DFT results

transition-state theory on r2SCAN+rVV10 run on clean (110) surface of molybdenum, reaction [C4H9O3P]H* + Hf(NMe2)4 → [C4H9O3P]Hf(NMe2)3* + HNMe2 (Hf(NMe2)4 = tetrakis(dimethylamido)hafnium) at a full inhibitor layer of butylphosphonic acid (bound by BuPO3H2 → PC4H10O3* + ½ H2; 5.9 per nm²), 10 Pa gas pressure, 1.54 nm² cell (remark: not checked against measurements; from a constrained structure, not a true saddle; with estimated vibrations) finished: Arrhenius activation energy Ea with the adsorbed state as initial state, T = 250 °C = 5.40 eV, log10(ν / s⁻¹) of the reaction out of the adsorbed state at 250 °C = 9.1, log10 of the first-order rate constant for reaction of the adsorbed species, in s⁻¹, at 250 °C = -42.9, log10 of the reaction probability per surface collision at 250 °C = -57.7
transition-state theory on r2SCAN+rVV10 run on clean (110) surface of tungsten, reaction Hf(OtBu)4 → C16H35HfO4* + H* (by C-H scission; Hf(OtBu)4 = tetrakis(tert-butoxo)hafnium) at a full inhibitor layer of acetic acid (bound by AcOH → C2H3O2* + ½ H2; 7.4 per nm²), 10 Pa gas pressure, 1.48 nm² cell (remark: not checked against measurements; from a constrained structure, not a true saddle; the inhibitors move aside, over an unknown barrier; with estimated vibrations) finished: Arrhenius activation energy Ea with the adsorbed state as initial state, T = 250 °C = 5.01 eV, log10(ν / s⁻¹) of the reaction out of the adsorbed state at 250 °C = 9.7, log10 of the first-order rate constant for reaction of the adsorbed species, in s⁻¹, at 250 °C = -38.5, log10 of the reaction probability per surface collision at 250 °C = -53.2
transition-state theory on rev-vdW-DF2//r2SCAN+rVV10 run on clean (111) surface of copper, reaction [C2H3O2]* + HfCp2Cl2 → Cl* + [C2H3O2]Hf(C5H5)2Cl* (HfCp2Cl2 = dichlorobis(cyclopentadienyl)hafnium) at a full inhibitor layer of acetic acid (bound by AcOH → C2H3O2* + ½ H2; 6.7 per nm²), 10 Pa gas pressure, 1.48 nm² cell (remark: not checked against measurements; a higher saddle may lie on the way; a surface atom is drawn up, over an unknown barrier; an unconfirmed saddle; with estimated vibrations) finished: Arrhenius activation energy Ea with the adsorbed state as initial state, T = 250 °C = 1.15 eV, log10 of the first-order rate constant for reaction of the adsorbed species, in s⁻¹, at 250 °C = 1.5, log10(k_rev/s⁻¹) at 250 °C = 11.7, log10 of the forward rate per site in s⁻¹ at 250 °C, ignoring the reverse reaction = -9.6
transition-state theory on r2SCAN+rVV10 run on methylated amorphous SiO2 with 2.8 Si-CH3/nm² and 1.4 OH/nm² (model of SiOCH), reaction C2H3O2* + NH3 → AcOH + NH2* at a full inhibitor layer of acetic acid (bound by AcOH + OH* → C2H3O2* + H2O; 0.7 per nm²), 10 Pa gas pressure, 1.45 nm² cell (remark: this method missed its lab check on layers' densities and losses; one patch of a glass that a learned potential made; the slab may have a lower form) finished: Arrhenius activation energy Ea with the adsorbed state as initial state, T = 250 °C = 0.54 eV, log10(ν / s⁻¹) of the reaction out of the adsorbed state at 250 °C = 12.5, log10 of the first-order rate constant for reaction of the adsorbed species, in s⁻¹, at 250 °C = 7.3, log10(k_rev/s⁻¹) at 250 °C = 8.8, log10 of the reaction probability per surface collision at 250 °C = -7.4
transition-state theory on optB88-vdW//r2SCAN+rVV10 run on TiN(100) (clean surface), reaction [C6H5N]H* + Hf(NMe2)4 → [C6H5N]Hf(NMe2)3* + HNMe2 (Hf(NMe2)4 = tetrakis(dimethylamido)hafnium) at a full inhibitor layer of aniline (bound by aniline → C6H6N* + ½ H2; 4.5 per nm²), less one molecule per cell,, 10 Pa gas pressure, 1.78 nm² cell (remark: not checked against measurements; from a constrained structure, not a true saddle; with estimated vibrations) finished: Arrhenius activation energy Ea with the adsorbed state as initial state, T = 250 °C = 1.31 eV, log10 of the first-order rate constant for reaction of the adsorbed species, in s⁻¹, at 250 °C = -4.8, log10(k_rev/s⁻¹) at 250 °C = 12.9, log10 of the reaction probability per surface collision at 250 °C = -17.0
transition-state theory on rev-vdW-DF2//r2SCAN+rVV10 run on clean (0001) surface of ruthenium, reaction [C4H10O3P]H* + Hf(NMe2)4 → [C4H10O3P]Hf(NMe2)3* + HNMe2 (Hf(NMe2)4 = tetrakis(dimethylamido)hafnium) at a full inhibitor layer of butylphosphonic acid (bound by BuPO3H2 → PC4H10O3* + ½ H2; 5.7 per nm²), 10 Pa gas pressure, 1.57 nm² cell (remark: not checked against measurements; a lower path may exist; from a constrained structure, not a true saddle; the reference layer relaxed to a lower form; with estimated vibrations) finished: Arrhenius activation energy Ea with the adsorbed state as initial state, T = 250 °C = 5.84 eV, log10 of the first-order rate constant for reaction of the adsorbed species, in s⁻¹, at 250 °C = -47.6, log10 of the reaction probability per surface collision at 250 °C = -61.4
transition-state theory on optB88-vdW//r2SCAN+rVV10 run on a-Si3N4 surface bearing 4.3 NH2 groups and 4.3 NH groups per nm², reaction [C4H7O2]* + Mo(CO)6 → [C4H7O2]Mo(CO)5* + CO at a full inhibitor layer of butanoic acid (bound by nPrCOOH + NH2* → C4H7O2* + NH3; 4.3 per nm²), 10 Pa gas pressure, 1.16 nm² cell (remark: not checked against measurements; its edge-sharing tetrahedra may be unusually reactive; one patch of a glass that a learned potential made; the slab has a lower form; with estimated vibrations) finished: Arrhenius activation energy Ea with the adsorbed state as initial state, T = 250 °C = 1.29 eV, log10 of the first-order rate constant for reaction of the adsorbed species, in s⁻¹, at 250 °C = -0.2, log10(k_rev/s⁻¹) at 250 °C = 7.6, log10 of the reaction probability per surface collision at 250 °C = -11.3
transition-state theory on HSE06-D3(BJ)//r2SCAN+rVV10 run on amorphous Al2O3 with 7.2×10¹⁴ OH/cm², reaction [C5H7O2]* + Mo(PhEt)2 → [C5H7O2]Mo(PhEt)* + PhEt (Mo(PhEt)2 = bis(ethylbenzene)molybdenum) at a full inhibitor layer of acetylacetone (enol) (bound by Hacac + OH* → C5H7O2* + H2O; 3.6 per nm²), 10 Pa gas pressure, 1.11 nm² cell (remark: not checked against measurements; crowded by its periodic images; from a constrained structure, not a true saddle; one patch of a glass that a learned potential made; the slab has a lower form; the top may be a constrained point on the way into the layer; the true top may be higher; with estimated vibrations) finished: Arrhenius activation energy Ea with the adsorbed state as initial state, T = 250 °C = 2.75 eV, log10 of the first-order rate constant for reaction of the adsorbed species, in s⁻¹, at 250 °C = -14.3
transition-state theory on r2SCAN+rVV10 run on Cu2O(100) with 5.6 bridging OH per nm² (a model of copper's native oxide), reaction O-H* + HfCl4 → O-HfCl3* + HCl at a full inhibitor layer of bis(dimethylamino)dimethylsilane (bound by SiMe2(NMe2)2 + H* → SiC4H12N* + C2H7N; 1.4 per nm²), 1.43 nm² cell, gas at 10 Pa (remark: not checked against measurements; with estimated vibrations) finished: Arrhenius activation energy Ea with the adsorbed state as initial state, T = 250 °C = 1.15 eV, log10(ν / s⁻¹) of the reaction out of the adsorbed state at 250 °C = 13.1, log10 of the first-order rate constant for reaction of the adsorbed species, in s⁻¹, at 250 °C = 2.0, log10(k_rev/s⁻¹) at 250 °C = 10.5, log10 of the reaction probability per surface collision at 250 °C = 0.0
transition-state theory on rev-vdW-DF2//r2SCAN+rVV10 run on bare (100)-oriented Si0.5Ge0.5 surface reconstructed into a p(2×2) pattern of tilted dimers, reaction PH2(tBu) → PH(tBu)* + H* (PH2(tBu) = (tert-butyl)phosphine), 10 Pa gas pressure, 1.22 nm² cell (remark: this method missed its lab check on sticking probabilities; a lower path may exist; one random arrangement of the alloy) finished: Arrhenius activation energy Ea with the adsorbed state as initial state, T = 250 °C = 0.78 eV, log10 of the first-order rate constant for reaction of the adsorbed species, in s⁻¹, at 250 °C = 5.2, log10(k_rev/s⁻¹) at 250 °C = 3.9, log10 of the forward rate per site in s⁻¹ at 250 °C, ignoring the reverse reaction = 4.3